Computed values

PBEsol+U run on ordered Mg0.25Cd0.25Zn0.5O [Pm] (remark: doubtful: it includes the strain energy of another functional's geometry) finished: mixing energy relative to CdZnO2 and MgZnO2 in the Pmc21 structure = 15.99 meV atom⁻¹